| compound | system | theory | remark | eigenvalue of A(²⁹Si) closest to zero [MHz] | intermediate-magnitude principal value of the ²⁹Si hyperfine tensor [MHz] | largest-magnitude principal component of A(²⁹Si) [MHz] |
|---|---|---|---|---|---|---|
| silicon | complex formed by a substitutional Al impurity and an interstitial Fe atom (Al_{Si}–Fe_{i}), charge +1, spin 2, about Cs symmetry, nucleus: Si with 3 Si at 2.35 to 2.40 Å, 1 Al at 2.51 Å and 1 Fe at 2.61 Å, 2.61 Å from the atom with the most spin, mean of 2 alike | HSE06 | the isotropic part lacks core polarization | -6.80 | -7.67 | -17.2 |